Computed values

With HSEsol+SOC, we obtain for rhombohedral W3Mo3Si2 in #155 (biaxial ε_∥ = +1%, (0001) plane) a DOS near E_F (about ±0.2 eV) of 0.329 states/eV per atom, a strain energy E_s of 4.507 meV atom⁻¹ and a mean in-plane stress σ_∥ (positive = tensile) of 4.952 GPa.
With HISS, we obtain for TbMnSb2 in P4/nmm (+2.4% biaxial strain in the (001) plane) a DOS near E_F (about ±0.2 eV) of 0.361 states/eV per atom, a spin polarization near the Fermi level of 36.40 % and a largest atomic spin magnetic moment of 6.164 μB.
Calculations on cubic trivanadium silicide (+1.5% [111] uniaxial strain) with MN12-SX yield a DOS near E_F (about ±0.2 eV) of 0.756 states/eV per atom.
Calculations on rhombohedral platinum (Pt) in #166 (+2% (0001) biaxial strain, out-of-plane dimension fixed) with HSE yield a DOS near E_F (about ±0.2 eV) of 1.275 states/eV per atom, a mean carrier speed at the Fermi energy of 5.060 10⁵ m/s, a strain energy E_s of 23.78 meV atom⁻¹ and a mean in-plane stress σ_∥ (positive = tensile) of 11.47 GPa.
With MS0, we obtain for α-Pd3Nb (biaxial ε_∥ = -1.5%, (110) plane) a DOS near E_F (about ±0.2 eV) of 0.416 states/eV per atom and a mean carrier speed at the Fermi energy of 4.811 10⁵ m/s.
With rev-vdW-DF2, we obtain for cubic ZnMgSc6O2 in #225 (+1.6% (110) biaxial strain, out-of-plane dimension fixed) a DOS near E_F (about ±0.2 eV) of 0.500 states/eV per atom.
With GGA-PBEsol, we obtain for orthorhombic Al4Zr3 in #71 a DOS near E_F (about ±0.2 eV) of 0.426 states/eV per atom.
With r²SCAN, we obtain for tetragonal MoV7 in #123 a DOS near E_F (about ±0.2 eV) of 1.568 states/eV per atom.
Calculations on trigonal PtIrBaO6 in #149 with optB88-vdW yield a DOS near E_F (about ±0.2 eV) of 0.488 states/eV per atom, a spin polarization near the Fermi level of -5.14 % and a largest atomic spin magnetic moment of 1.095 μB.
Calculations on tetragonal FeLuNO in #123 with r²SCAN (remark: doubtful: the run may have ended in a false, metastable or unconverged electronic or spin state) yield a DOS near E_F (about ±0.2 eV) of 0.404 states/eV per atom, a mean carrier speed at the Fermi energy of 1.826 10⁵ m/s and a spin polarization near the Fermi level of -99.64 %.
With r²SCAN+SOC, we obtain for cubic PdTlF3 in #221 a DOS near E_F (about ±0.2 eV) of 0.293 states/eV per atom.
With r²SCAN, we obtain for tetragonal GaNi2Cr in #123 a DOS near E_F (about ±0.2 eV) of 0.569 states/eV per atom, a mean carrier speed at the Fermi energy of 3.753 10⁵ m/s, a spin polarization near the Fermi level of 25.65 %, a Hill shear modulus of 73.54 GPa, an E_VRH of 192.0 GPa and an elastic stiffness c11 of 240.9 GPa.
With LDA, we obtain for tetragonal Ag2Pd5Te in #107 (-1.2% [001] uniaxial strain) a DOS near E_F (about ±0.2 eV) of 0.475 states/eV per atom.
Calculations on MoRhNi2 in P4/mmm with GGA-PBEsol yield a DOS near E_F (about ±0.2 eV) of 1.312 states/eV per atom, a mean carrier speed at the Fermi energy of 2.311 10⁵ m/s, a spin polarization near the Fermi level of 7.19 %, a Hill shear modulus of 95.99 GPa, an E_VRH of 257.1 GPa and an elastic stiffness c11 of 381.9 GPa.
With LDA, we obtain for orthorhombic ZnCuPt2 in #65 a DOS near E_F (about ±0.2 eV) of 0.403 states/eV per atom and a mean carrier speed at the Fermi energy of 6.454 10⁵ m/s.
Calculations on orthorhombic Zn3Ag5 in #65 (same cell size and shape as Pt5Zn3) with GGA-PBEsol yield a DOS near E_F (about ±0.2 eV) of 0.263 states/eV per atom.
With LAK, we obtain for Cr3Si-type PtMo3 (at 10 GPa) a DOS near E_F (about ±0.2 eV) of 1.056 states/eV per atom.
Calculations on tetragonal Ga2Ir3Fe in #123 with GGA-PBEsol yield a DOS near E_F (about ±0.2 eV) of 0.486 states/eV per atom, a spin polarization near the Fermi level of -49.81 % and a largest atomic spin magnetic moment of 3.015 μB.
Calculations on hexagonal dicobalt silicide (Co2Si) in #194 with WC yield a DOS near E_F (about ±0.2 eV) of 0.837 states/eV per atom.
Calculations on orthorhombic NiFe7 in #47 (-2.25% (001) biaxial strain, out-of-plane dimension fixed) with GGA-PBEsol yield a DOS near E_F (about ±0.2 eV) of 1.225 states/eV per atom, a spin polarization near the Fermi level of -4.23 %, a largest atomic spin magnetic moment of 2.418 μB, a strain energy E_s of 17.65 meV atom⁻¹ and a mean in-plane stress σ_∥ (positive = tensile) of -11.79 GPa.
With LDA, we obtain for tetragonal InAu3Ni in #107 (at 20 GPa) a DOS near E_F (about ±0.2 eV) of 0.470 states/eV per atom.
Calculations on Ti2Mn2Ir2AlGe in P-4m2 with optB86b-vdW yield a DOS near E_F (about ±0.2 eV) of 0.709 states/eV per atom, a spin polarization near the Fermi level of -48.14 % and a largest atomic spin magnetic moment of 0.404 μB.
Calculations on trigonal Sn4InAg2Au in #164 with SOGGA yield a DOS near E_F (about ±0.2 eV) of 0.467 states/eV per atom.
Calculations on hexagonal AuAlB4 in #191 with MN12-L yield a DOS near E_F (about ±0.2 eV) of 0.136 states/eV per atom.
Calculations on hexagonal ZnAgSr in #189 with GGA-PBEsol yield a DOS near E_F (about ±0.2 eV) of 0.661 states/eV per atom.
Calculations on orthorhombic GaAl2P2As in #71 (at 10 GPa) with LDA yield a DOS near E_F (about ±0.2 eV) of 0.408 states/eV per atom.
With LDA, we obtain for θ-TaN in P-6m2 (-3.6% biaxial strain in the (10-10) plane, other dimensions held) a DOS near E_F (about ±0.2 eV) of 0.056 states/eV per atom, a strain energy E_s of 90.42 meV atom⁻¹ and a mean in-plane stress σ_∥ (positive = tensile) of -41.89 GPa.
Calculations on Ti8Ni in I4/mmm (at 12 GPa) with GGA-PBEsol yield a DOS near E_F (about ±0.2 eV) of 1.512 states/eV per atom.
With AM05, we obtain for Co5AlCu in I4mm (+1.6% biaxial strain in the (001) plane) a DOS near E_F (about ±0.2 eV) of 1.119 states/eV per atom, a spin polarization near the Fermi level of -62.46 % and a largest atomic spin magnetic moment of 1.682 μB.
Calculations on TiRh in P4/mmm with r²SCAN-L yield a DOS near E_F (about ±0.2 eV) of 1.270 states/eV per atom and a mean carrier speed at the Fermi energy of 3.465 10⁵ m/s.
With r²SCAN, we obtain for hexagonal tungsten mononitride (WN) in #194 a DOS near E_F (about ±0.2 eV) of 0.499 states/eV per atom.
Calculations on trigonal Cu5AgRu2 in #156 (+3% [0001] uniaxial strain) with vdW-DF-cx yield a DOS near E_F (about ±0.2 eV) of 0.799 states/eV per atom.